CdSe, (10-10) thin film, thickness ≈ 11 Å by MS2 → E_vac − E_CBM 4.37 eV
MgZn2SSe2 [Imm2], (100) facet, 9.9 Å thick film by PBEsol+D3(BJ) → E_vac − E_CBM 3.74 eV
α-V2O5 [Pmmn], (100) surface, 8.8 Å film by LDA → E_vac − E_CBM 5.99 eV [experiment: V2O5 (Pmmn): electron affinity = 6.46 eV]
B-type Lu2O3, (100) facet, 11.2 Å thick film by PBEsol → E_vac − E_CBM 1.98 eV [experiment: Lu2O3 (Ia-3): electron affinity = 2 eV]
Sr2GeO4 [Fddd], (010) facet, 13.0 Å thick film by HSE06 → E_vac − E_CBM 2.10 eV
SrHN [Pnma], (010) surface, 9.7 Å film by HSE12 → E_vac − E_CBM 1.23 eV
orthorhombic AgInSe2, (100) facet, 11.0 Å thick film by rMS-RPBEl → E_vac − E_CBM 4.45 eV
MgB2F8 [C2/m], 2D sheet, 1-layer by r2SCAN → E_vac − E_CBM 1.75 eV
ordered Hg0.6Zn0.4Te [I-4m2], (100) facet, 6.7 Å thick film by PBEsol → E_vac − E_CBM 3.97 eV
Ga4N3As [Cm], (010) facet, 8.4 Å thick film by HSEsol → E_vac − E_CBM 4.03 eV
K3OBr [P4/mbm], (100) facet, 10.9 Å thick film by r2SCAN+D4 → E_vac − E_CBM 0.64 eV
LiMgInO3 [Imm2], (010) surface, 6.4 Å film by r2SCAN → E_vac − E_CBM 2.81 eV
CsBiSTe [R3m], (11-20) surface, 13.0 Å film by HLE17 → E_vac − E_CBM 2.96 eV
Fr2TlRhF6 [Fm-3m], (110) facet, 6.5 Å thick film by r2SCAN+SOC → E_vac − E_CBM 2.63 eV
TiS3, neutral Ti-on-S antisite (TiS) (4-fold site) in a sheet, supercell size: 32 atoms by HSE06 (remark: doubtful) → E_vac − E_CBM 5.70 eV
TeO3, 2D sheet by PBEsol → E_vac − E_CBM 6.54 eV
Mg2Cd3Se3Te2 [R3m], (11-20) surface, 4.4 Å film by PBEsol → E_vac − E_CBM 3.53 eV
CdInAsS [R3m], (11-20) facet, 8.5 Å thick film by LDA → E_vac − E_CBM 4.45 eV
LaAuO [P4/nmm], (101) facet, 14.1 Å thick film by PBEsol → E_vac − E_CBM 3.62 eV
Ag2S3 [Fdd2], (010) facet, 12.3 Å thick film by r2SCAN+D3(BJ)-ATM → E_vac − E_CBM 3.88 eV
SrH2PbO2Br2 [Cm], (010) facet, 8.1 Å thick film by sX-LDA → E_vac − E_CBM 2.39 eV
Cs2AgNbS4 [Fddd], (010) surface, 7.0 Å film by LDA → E_vac − E_CBM 2.50 eV
BiSb3Te6 [Pm], 2D sheet, 1-layer by PBE0@PBE → E_vac − E_CBM 3.84 eV
ordered AgTe0.5S0.5 [Cmc2_1], (100) facet, 8.9 Å thick film by HSE12s (remark: doubtful: this k-mesh is coarse for a metal) → E_vac − E_CBM 3.85 eV